First-principles data

Within HSE06 ΔSCF on r2SCAN geometries, a P atom occupying a Se lattice site neighboring an interstitial H atom in 2H-tungsten(IV) selenide (space group #194) (2H polytype, at the measured lattice, charge 0, atom: Se with 3 W at 2.52 to 2.53 Å, 4.5 Å from the defect) (remark: such values missed their lab check, which had only other elements) is found to have a binding-energy shift of the Se 3d photoemission peak from its position in the defect-free material of -0.04 eV.